Computed values

When anatase TiO2 (101) (bulk I41/amd, free-standing slab, 4 cation layers) (2×1 slab, coverage of 1 H2O per 39 Å² on each face) is calculated with one-shot HSE06 on r2SCAN+rVV10 orbitals and geometries (remark: not checked against measurements; these methods wrongly put other TiO2 phases below rutile), the energy relative to the bulk rutile (P42/mnm) phase and free H2O at 0 K is -6.5 meV per cation and the energy of the crystal that it was cut from relative to the bulk rutile (P42/mnm) phase is -90.5 meV per cation.